{"formula": "MgZn2O3", "sg": "P3m1, trigonal", "case": "biaxially strained by +1.5% in the (0001) plane", "xc": "PET-MAD-S 1.6 (machine-learned potential)", "ΔE vs. the undeformed cell [meV per atom]": 4.303, "average in-plane stress (σxx + σyy)/2 (tensile > 0) [GPa]": 3.838}
{"formula": "TiW", "sg": "Pm-3m, cubic", "xc": "PW91", "density of electronic states g(E) within roughly 0.2 eV on either side of the Fermi level [states/eV per atom]": 1.688, "⟨vF⟩ [10⁵ m/s]": 4.425}
{"formula": "SrLaInO4", "sg": "I4mm, tetragonal", "xc": "GGA-PBEsol", "volume per atom [Å3/atom]": 15.3}
{"formula": "lithium gallium selenide (LiGaSe2)", "sg": "Cm, monoclinic", "xc": "r²SCAN", "remark": "doubtful: it includes the strain energy of another functional's geometry", "ΔE vs. I-42d order [meV per atom]": 116.9}